DFT results

We ran SevenNet-l3i5 (machine-learned potential) on Mg3Zn4O7 (space group R3m, #160) (R3m order with 43% unlike pairs) and found that its energy relative to the R3m order with 29% unlike pairs is -2.877 meV/atom.
We ran GGA-PBE on Ga3Al4As7 (space group R3m, #160) (R3m order with 14% unlike pairs) and found that its energy relative to the R3m order with 29% unlike pairs is -0.728 meV/atom.
When Zn7S4Se3 (space group R3m, #160) (R3m order with 43% unlike pairs) is calculated with PBEsol+U (remark: doubtful: it includes the strain energy of another functional's geometry), the energy relative to the R3m order with 29% unlike pairs is 0.185 meV/atom.
When In4Ga3As7 (space group R3m, #160) (R3m order with 43% unlike pairs) is calculated with PET-OMAD-S+D3(BJ) (machine-learned potential), the energy relative to the R3m order with 29% unlike pairs is -0.064 meV/atom.
We ran GFN1-xTB (tight binding) on Sn3Si4Ge7 (space group R3m, #160) (R3m order with 14% unlike pairs) and found that its energy relative to the R3m order with 29% unlike pairs is 9.792 meV/atom.
We ran GGA-PBEsol on In4Ga3Sb7 (space group R3m, #160) (R3m order with 14% unlike pairs) and found that its energy relative to the R3m order with 29% unlike pairs is -0.651 meV/atom.